Simulation summary

Crystal, Space group, Functional, Remark, Result
TlMnSbI6, "P312, trigonal", HSE06+SOC, -, "theoretical widest gap near the Fermi level 2.474 eV; theoretical gap between filled and empty levels 2.474 eV; largest spin moment on one atom 4.542 μB; largest orbital moment on one atom, in size 0.012 μB"
MgBe2Se3, Cc, revTPSS, doubtful: it includes the strain energy of another functional's geometry, formation energy -0.95 eV/atom